Simulation summary

Crystal, Symmetry, Functional, Abbe number on HSE06's bands, Electronic permittivity by independent particles on HSE06's bands, Absorption coefficient at 193 nm on HSE06's bands [per μm]
BiGaO3, "Pcca, No. 54", HSE06 with independent particles, 24.4, 4.35, 66.48
elpasolite K2NaScF6, Fm-3m, HSE06 with independent particles, 96.7, 1.99, 0